Substitutional titanium on the silicon site adjacent to a carbon vacancy (Ti_Si–V_C) in 4H-SiC (4H polytype, charge -1, spin 1/2, on the hexagonal site of C and the quasi-cubic site of Si, about Cs symmetry, nucleus: Si with 3 C at 1.90 to 1.91 Å and 1 Ti at 2.63 Å, 2.63 Å from the atom with the most spin) was studied in PBEsol on HSE06 geometries (remark: the isotropic part lacks core polarization), where its ²⁹Si isotropic hyperfine coupling constant equals 22.2 MHz and its anisotropic HF interaction constant b for ²⁹Si (defined by A∥ = a + 2b) equals 0.98 MHz.
A vacancy of Si next to interstitial H in diamond cubic Si [Fd-3m] (charge 0, spin 1/2, about Cs symmetry, nucleus: Si with 4 Si at 2.36 Å, 5.9 Å from the atom with the most spin, mean of 2 alike) was studied in r2SCAN on HSE06 geometries (remark: the isotropic part lacks core polarization), where its ²⁹Si isotropic hyperfine coupling constant equals -13.6 MHz and its anisotropic HF interaction constant b for ²⁹Si (defined by A∥ = a + 2b) equals -2.04 MHz.
Substitutional carbon on the oxygen site adjacent to interstitial copper (C_O–Cu_i) in α-quartz SiO2 (charge +1, spin 1, about C1 symmetry, nucleus: Si with 3 O at 1.61 to 1.62 Å and 1 C at 1.79 Å, 1.79 Å from the atom with the most spin) was studied in DD-PBE0 on HSE06 geometries (remark: the ground state is unsure; the isotropic part lacks core polarization), where its ²⁹Si isotropic hyperfine coupling constant equals 25.8 MHz and its anisotropic HF interaction constant b for ²⁹Si (defined by A∥ = a + 2b) equals -1.04 MHz.
P on N's site in β-Si3N4 [P63/m] (charge -1, spin 1/2, on the N site with 3 Si at a mean 1.74 Å, about C1 symmetry, nucleus: Si with 4 N at 1.71 to 1.73 Å, 4.77 Å from the atom with the most spin) was studied in PBEsol on HSE06 geometries (remark: this charge is never the stable one; the isotropic part lacks core polarization), where its ²⁹Si isotropic hyperfine coupling constant equals -85.2 MHz and its anisotropic HF interaction constant b for ²⁹Si (defined by A∥ = a + 2b) equals -3.41 MHz.